First-principles data

CdGaSbTe [R3m], (01-15) surface
functional: r²SCAN
remark: may be polar
surface energy: 0.5 J/m²

CoGa2Al6 [P-62m, no. 189], (10-11) surface plane, spin polarisation off
functional: r²SCAN
surface energy: 1.1 J/m²

spinel CuInSnS4 [Imma, no. 74], (011) surface plane
functional: r2SCAN+rVV10
remark: may be polar
surface energy: 0.7 J/m²

Fe5Ir3 [Cmmm], (110) surface
functional: r²SCAN
surface energy: 2.7 J/m²